r²SCAN+D3(BJ) predicts that a neutral vacant selenium site (Va_Se) (site 5 of 5) in Sn2Hf3Se5Te5 (space group P1) (30-atom supercell) has a N(E) within ~0.4 eV of EF of 0.300 states/eV per atom.
AM05 gives Ir3Ti (space group P6_3/mmc) a N(E) within ~0.4 eV of EF of 0.859 states/eV per atom.
DFT-PBEsol predicts that a silicon substitutional on aluminum (Si_Al) (site 5 of 5) in Al5NiTi (space group R3m) (substituted fraction x = 1/20) has a N(E) within ~0.4 eV of EF of 0.515 states/eV per atom.
DFT-HSE06 predicts that a lutetium substitutional on uranium (Lu_U) in USi3 (space group Pm-3m) (substituted fraction x = 1/8) has a N(E) within ~0.4 eV of EF of 0.461 states/eV per atom.
DFT-r2SCAN gives a neutral vacant zinc site (Va_Zn) (next to 2 Ni and 9 Zn) in Zn6Ni (space group Cmcm) (28-atom supercell) a N(E) within ~0.4 eV of EF of 0.298 states/eV per atom.
DFT-PBEsol predicts that W substituting for Ta (next to 2 Nb, 8 Ta and 4 V) in Ta3NbV (space group C2/m) (8.33% W) (remark: doubtful: the k-mesh, or the interpolation on it, may be too coarse) has a N(E) within ~0.4 eV of EF of 1.318 states/eV per atom.
DFT-r2SCAN predicts that a neutral Ag vacancy in Sc4Ir3Ag (space group P4/mmm) (32-atom cell) (remark: doubtful) has a N(E) within ~0.4 eV of EF of 0.426 states/eV per atom.
DFT-HSE06 gives a hafnium substitutional on niobium (Hf_Nb) in Ir3NbY2 (space group P6_3/mmc) (substituted fraction x = 1/6) a N(E) within ~0.4 eV of EF of 0.502 states/eV per atom.
mBEEF gives Sn2YMg (space group I4/mmm) a N(E) within ~0.4 eV of EF of 0.463 states/eV per atom.
SCAN+rVV10 predicts that CuRu3Ti4 (space group Fmmm) has a N(E) within ~0.4 eV of EF of 0.560 states/eV per atom.
TASK gives B substituting for C (site 5 of 6) in Ta3MoSi2C6 (space group P3m1) (1 in 24) a N(E) within ~0.4 eV of EF of 0.333 states/eV per atom.
rev-vdW-DF2 gives In3Rh2Sc3 (space group P-62m) a N(E) within ~0.4 eV of EF of 0.632 states/eV per atom.